Simulation summary

compound	method	remark	result
Pb (001) in contact with CaMoO₄ (112)	r2SCAN+rVV10 with HSE06 band edges	-	electron barrier 0.58 eV
film of Ag₃Si on amorphous ZrO₂	r²SCAN	a learned potential made the glass	work function of the parted electrode 4.366 eV; unrelaxed work of separation 0.871 J/m²
Ba₃GeO (010)/SiO₂ (001) (I4̄2d) heterojunction	r2SCAN+rVV10 with HSE06 band edges	-	valence offset (film less substrate) 6.27 eV; conduction offset (film less substrate) -0.97 eV
In₀.₇₅Al₀.₂₅As₀.₁₈₇₅P₀.₈₁₂₅/InP interface, coherently strained to (001)-oriented InP	HSE06 + spin-orbit coupling	-	electron barrier from the first layer into the second -0.236 eV; hole barrier from the first layer into the second 0.016 eV; calculated first layer's gap 1.605 eV; calculated second layer's gap 1.384 eV
Pt(111) on GeO2(100) (rutile structure)	r2SCAN+rVV10	-	spacing 2.52 Å
P6222 NbGe2(10-10) on P-4m2 AlGaAs2(100) [zincblende (110)]	r2SCAN+rVV10 with HSE06 band edges	this method failed a lab check: a barrier's change between two metals on one substrate	electron barrier 0.89 eV; hole barrier 0.86 eV
bilayer HgBi2S4	r2SCAN+rVV10	-	work of separation 0.565 J/m²; shear stiffness 18.6 GPa/nm; gap between the layers' outermost nuclei 1.976 Å
GaP (110)/Dy₂O₃ (110)	r2SCAN+rVV10	-	work of separation 1.57 J/m²; shortest distance across 1.92 Å; interface dipole 2.73 eV